DFT results

PET-OMAD-S+D3(BJ) (machine-learned potential) predicts that tin disulfide (No. 227) has a relative energy (octahedral 1T polymorph taken as zero) of 6.75 meV per atom.
r2SCAN+D3(BJ) gives HfS2 (R-3m) a relative energy (octahedral 1T polymorph taken as zero) of 6.82 meV per atom.